First-principles data

Compound, Space group, System, Method, Remark, Result
reaction of Al(N(CH3)2)2* with TaCl5* to form Al(N(CH3)2)2Cl* and TaCl4* on Al-terminated Al3Ta(110), -, -, rev-vdW-DF2, this method missed its lab check; a lower minimum lies just before the saddle; the top lies below the separated reactants or products, activation energy relative to the separately adsorbed reactants -0.02 eV
OH⁻ attack on a Si(OSiH3)2(OCH3)-OSiH3 cluster representing SiO2 with Si–O bond rupture in aqueous medium, -, "extra explicit waters: 3, etchant: 1 M, mechanism: associative", ωB97M-V/C-PCM//B3LYP-D4, this method missed its lab check; the change with temperature is unreliable, log10 of the per-bond transition state theory rate in s⁻¹ at 80 °C in 1 M etchant 3.5
"AlCl3 adsorbed on Ge(111), with one H on each top Ge atom", -, "coverage 0.80 per nm², intact", rev-vdW-DF2//r²SCAN+rVV10, "not checked against measurements; counts from the monomer, though the vapour can be largely dimers", E_ad (negative values indicate attraction to the surface) -0.70 eV
gaseous acetone, -, "C atom (bonded to O and 2 C), free molecule", HSE06 ΔSCF on r²SCAN+rVV10 geometries, -, binding energy E_b of the carbon 1s level with respect to the vacuum level on a scale anchored to one measured peak 293.83 eV; shift in C 1s core ionisation energy relative to carbon attached to 4 H in CH4 gas 2.99 eV
an adlayer of atomic Cl on Si-terminated Mo5Si3(110), -, 1.01 nm² cell, rev-vdW-DF2, not checked against measurements; the surface itself rearranges; at best metastable in rev-vdW-DF2, "average formation energy per adsorbed species at 10.9 per square nanometre, relative to Cl2 in the gas phase -1.61 eV"
clean (111) facet of Pt, -, "MoCl5 adsorbed on a full inhibitor layer of acetylacetone (enol) (bound by Hacac → C5H7O2* + ½ H2; 2.4 per nm²), 1.67 nm² surface unit cell, gas-phase pressure of 10 Pa", transition-state theory on r²SCAN+rVV10, not checked against measurements; with estimated vibrations, "log10 of the equilibrium site occupancy (fraction of sites) by the intact molecule at 400 °C, neglecting reactions -5.9"
monoclinic HfO2, #14, "vacancy on O's site, fourfold-coordinated O site, +2 charge state, free-carrier scattering neglected, directionally averaged", r²SCAN + T-matrix and Boltzmann transport, this method missed its lab check on dopants that give free carriers; the defect's scattering is probably a little low; the host's anharmonic force constants fit less well than usual; a lower structure may have been missed; this charge state may not be the stable one, n_defect for a 10% reduction in κ_L at 300 K 3.9e+19 per cm³; n_defect for a 50% reduction in κ_L at 300 K 6.3e+20 per cm³
amorphous Si3N4 with 4.3 NH2 and 4.3 NH per 100 Å² of surface, -, "reaction N-H* + Ru(tmm)(CO)3 → N-Ru(CO)3(tmm·H)* (Ru(tmm)(CO)3 = tricarbonyl(trimethylenemethane)ruthenium) at a full inhibitor layer of trichloro(propyl)silane (bound by Si(nPr)Cl3 + H* → SiC3H7Cl2* + HCl; 2.6 per nm²), simulation cell cross-section 1.16 nm²", optB88-vdW//r²SCAN+rVV10, "not checked against measurements; a higher saddle may lie on the way; from a constrained structure, not a true saddle; its edge-sharing tetrahedra may be unusually reactive; one patch of a glass that a learned potential made; the slab has a lower form", "transition-state energy relative to the separated reactants 2.03 eV; activation barrier from the adsorbed state 2.86 eV; shift of the transition-state energy by the inhibitor, inhibited less uninhibited surface, each at its best site 1.90 eV"
diamond cubic Si, Fd-3m, "interstitial C next to interstitial F, charge 0, Cs symmetry, local vibrational mode: the 2nd highest of 3", r2SCAN, -, change in harmonic wavenumber when the defect's carbon-12 atom is replaced by carbon-13 -25.6 1/cm
[Ru(NH3)5(OH)]⁺ cation in water, -, singlet with an octahedral ligand arrangement, B3LYP-D4/C-PCM with no outer waters, -, O–H distance for the bond involving the most positive hydrogen atom 0.968 Å; vibrational zero-point energy 538.3 kJ mol⁻¹; ligancy of Ru 6
a-InGaZnO4 at a low density of 4.75 g/cm³, -, "Ga atom (bonded to 4 O at 1.82 to 1.87 Å) (the higher in coupling of 2 such), pristine, quenched model 3", r²SCAN with semicore states, such values missed their lab check; a learned potential made the glass, quadrupole interaction constant C_Q of the ⁷¹Ga nucleus 10.5 MHz
gas-phase dissociative ionization e⁻ + Hf(tBu)Cl3 → HfCl3 + tBu⁺ + 2 e⁻, -, -, r²SCAN-D4//ωB97X-D3(BJ), not checked against measurements, thermochemical threshold at 0 K 9.51 eV
reaction Mo(acac)* → Mo* + acac* on Mo(110), -, acac: acetylacetonate, harmonic transition-state theory on r²SCAN+rVV10//rev-vdW-DF2, "the same calculation in rev-vdW-DF2 missed its lab check on barriers; the barrier may be far too high, as the path may not begin at the reactant's lowest pose", "log10(k_1/s⁻¹), forward step, T = 200 °C 6.3; log10(k_1/s⁻¹), forward step, T = 300 °C 7.4; log10(k_1/s⁻¹), forward step, T = 400 °C 8.1; 300 °C reverse rate constant per site at unit coverages, log10(k/s⁻¹) 5.7"
clean (110) surface of RuAl, -, "surface Ru atom (bonded to 6 Al and 4 Ru, and to S of the adsorbate; 0.1 Å above the adsorbate-free surface's top heavy atom; one of 2 alike) beside intact adsorbed EtSH, surface coverage 1.00 nm⁻²", PBEsol ΔSCF on r²SCAN+rVV10 geometries, "its lab check passed, but had no case like this; its calibration, in a metal, may not carry over; at best metastable, as a reacted form is lower", "Ru 3d5/2 core-level binding energy (CLBE, Fermi-level reference, aligned to one measured peak) 278.88 eV"
gaseous Si(CH2tBu)(NMe2)3, -, -, PBE0-D3(BJ), -, "Si-C bond length (central atom to ligand) 1.887 Å; smallest Si-N interatomic distance, central atom to ligand 1.725 Å; largest Si-N separation between central Si and a ligand N 1.735 Å; IAO atomic charge at the Si center 1.39 e; Bader partial charge on the Si centre 3.07 e"
bare α-Al2O3 (0001) substrate, -, "C atom (bonded to H, 2 C and Mg; C-C 1.40 to 1.45 Å, C-Mg 2.50 Å) of intact adsorbed MgCp2, surface coverage 0.73 nm⁻²", PBEsol ΔSCF on r²SCAN+rVV10 geometries, "not checked against measurements; partly dissociated, with a bond stretched by over 18%", "chemical shift of the C 1s binding energy against C with H, 2 C and Mg neighbours in magnesocene vapour -1.13 eV"